Calculated properties

1. In₄AuCa₅ (space group P4/mmm, no. 123): r²SCAN mean atomic volume 27.2 Å³/atom
2. CaRuZn (space group Imma): r²SCAN real permittivity ε′ at 633 nm -6.2, imaginary permittivity ε″ at 633 nm 20
3. FeMnCuTe₄ (space group P4₁22, no. 91): r²SCAN (remark: metallic, and in good metals electrons carry most of the heat) B/G 3.01, longitudinal wave velocity 3.53 km/s, sound velocity vT (shear mode) 1.69 km/s, average sound velocity 1.90 km/s, θD 194 K, κph,min 0.45 W/mK
4. SnGa₃Sc₄ (space group Imm2, no. 44): r²SCAN Sc 3d projected DOS at the Fermi level (states/eV per Sc atom) 1.16, Ga 4s projected DOS at the Fermi level (states/eV per Ga atom) 0.014, Ga 4p projected DOS at the Fermi level (states/eV per Ga atom) 0.31, Sn 5s projected DOS at the Fermi level (states/eV per Sn atom) 0.011, Sn 5p projected DOS at the Fermi level (states/eV per Sn atom) 0.20